[GGA-PBEsol] Ru3FeGa2 (P4/mmm), Cd substituting for Ga, 1 in 8: substitution energy = 1.91 eV
[M06-SX] ordered Mg0.2Hg0.8Se0.2Te0.8 (Imm2): calculated widest gap near the Fermi level = 0.485 eV, calculated gap between filled and empty levels = 0.485 eV
[PBEsol+D3(BJ)] CdSn5O6 (Pm), sheet, 2 layers (remark: doubtful): electron affinity = 3.46 eV
[r²SCAN] In3AuRh2Y3 (P31m), Va_Rh^0, 27-atom cell, from the pure elements: formation energy = 1.67 eV